{"formula": "Ca2RuAu3O6", "sg": "C2/m", "xc": "MACE-MPA-0 (machine-learned potential)", "E_f [eV per atom]": -1.42}
{"formula": "MnCs₂F₅", "sg": "P4/mmm", "xc": "PBEsol", "remark": "not the ground state", "atomic volume [Å³/atom]": 21.1}
{"formula": "Ni₁₅CoFe₄", "sg": "P4/mmm", "case": "[110] axis strained uniaxially by -2%", "xc": "HSE06", "average DOS within approximately ±0.4 eV of the Fermi level [states/eV per atom]": 0.256, "DOS spin polarization near E_F [%]": -22.02, "maximum site-projected spin moment [Bohr magnetons]": 3.496}
{"formula": "Cu₃CaO₄", "sg": "Pm3̄n", "xc": "LAK", "remark": "doubtful: it includes the strain energy of another functional's geometry", "E_f [eV per atom]": -1.50}
{"formula": "GaIn₅As₂Sb₄", "sg": "Cm", "case": "(010) in-plane biaxial strain of -0.5%", "xc": "r²SCAN", "atomic volume [Å³/atom]": 31.6}
{"formula": "WPt2S3Se3", "sg": "Cm", "xc": "LDA", "average DOS within approximately ±0.2 eV of the Fermi level [states/eV per atom]": 0.426}
{"formula": "Al₄AgCoRu₃", "sg": "Fmm2", "xc": "PBEsol", "remark": "doubtful: the average over energy may be far from the value at the Fermi level itself, and can even change the other way", "average DOS within approximately ±0.2 eV of the Fermi level [states/eV per atom]": 0.770}
{"formula": "PtCuO₃", "sg": "Cmmm", "xc": "PBEsol", "remark": "doubtful: two programs disagree under PBEsol", "E_f [eV per atom]": -0.62}
{"formula": "PbSnGe₄Si₁₀", "sg": "Amm2", "case": "+1.5% biaxial strain in (010), no Poisson relaxation", "xc": "PBEsol", "remark": "doubtful: the gap is so narrow that the bands may be inverted", "m_h* (harmonic average over directions) [m0]": 0.128}
{"formula": "YCoNi3Sn6", "sg": "Cm", "case": "-2% biaxial strain in the (001) plane", "xc": "r²SCAN", "unit-cell parameter a [Å]": 9.165, "cell length b [Å]": 9.284, "c [Å]": 6.740, "density [g/cm³]": 8.203, "mean NN distance [Å]": 2.547, "d_min(Y–first shell) [Å]": 3.153}
{"formula": "PtTi₃O", "sg": "Pm3̄m", "xc": "HSE06", "remark": "doubtful: it includes the strain energy of another functional's geometry", "E_f [eV per atom]": -1.59}
{"formula": "Mg2Cd3S3Se2", "sg": "Imm2", "xc": "HSE06", "maximum distance from Cd to its first-shell neighbors [Å]": 2.643}
{"formula": "PbGeP₂", "sg": "I4̄2d", "xc": "r²SCAN", "atomic volume [Å³/atom]": 23.9}
{"formula": "Al₇InAs₇P", "sg": "Cm", "case": "(100) in-plane biaxial strain of -3%", "xc": "HSE06", "calculated lowest direct band-gap energy E_dir [eV]": 1.790}
{"formula": "TiO₂", "sg": "P6₃/mmc", "expt.": "TiO2 (anatase, I41/amd): hole mass 0.8 m_e (298 K)", "xc": "rSCAN", "remark": "doubtful", "m_h* (harmonic average over directions) [m0]": 1.483}
{"formula": "Ni₂Co₄Fe", "sg": "R3m", "case": "(0001) in-plane biaxial strain of -1%", "xc": "PBEsol", "atomic volume [Å³/atom]": 10.3}